Calculated properties

AlAuCa (Pnma, #62), neutral antisite Ca on the Au sublattice (Ca_{Au}), 24-atom cell | hybrid DFT (HSE06) | density of states within about 0.4 eV of the Fermi level 0.383 states/eV per atom
SnGaAuZr (Pmmm, #47), Zn at the Ga position (Zn_{Ga}), 1 in 8 | DFT (PBEsol) | substitution energy 0.09 eV